{"compound": "Ti2AlC MAX phase", "space_group": "P6_3/mmc, no. 194", "system": "-1.5% biaxial strain in the (0001) plane", "method": "PBEsol", "volume per atom [A^3/atom]": 13}
{"compound": "rhombohedral AlBN2", "space_group": "R3m, no. 160", "system": "+1.5% biaxial strain in the (0001) plane", "method": "PET-OMat-S (machine-learned potential)", "volume per atom [A^3/atom]": 9}